At the transition-state theory on rev-vdW-DF2//r2SCAN+rVV10 level, the reaction O-H* + AlMe3 → O-AlMe2* + CH4 (AlMe3 = trimethylaluminium) on non-crystalline SiO2 with 4.1 surface OH groups per square nanometer (surface cell area 1.45 nm², p = 10 Pa) (remark: this method missed its lab check on sticking probabilities; one patch of a glass that a learned potential made; the slab has a lower form) shows a log10 of the site-normalized net reaction rate in s⁻¹ at 150 °C, with competing channels neglected of 4.5, a log10 of the site-normalized net reaction rate in s⁻¹ at 250 °C, with competing channels neglected of 4.4, a log10 of the site-normalized net reaction rate in s⁻¹ at 350 °C, with competing channels neglected of 4.4 and a log10 of the site-normalized net reaction rate in s⁻¹ at 450 °C, with competing channels neglected of 4.2.